Within a mean-field microkinetic model on r²SCAN+rVV10//rev-vdW-DF2 (worse than guessing on published processes), thermal atomic layer deposition of Cu on Cu(111) using [CuI]3 and Zn(C2H5)2 (doses: 10 Pa for 2 s then 100 Pa for 10 s, with 5 s purges) (remark: this model missed its lab check; growth may be false or begin too cold, as the functionals may put it too far downhill; unlimited, CVD-like growth from an endless supply of gas, off the film's composition; the co-reactant alone keeps depositing its own metal; the outcome rests on a by-product's vapour pressure, which is very unsure) is found to have a net Cu growth per cycle (200 °C) of 47 atoms/nm², a net Cu growth per cycle (300 °C) of 71 atoms/nm² and a net Cu growth per cycle (400 °C) of 71 atoms/nm².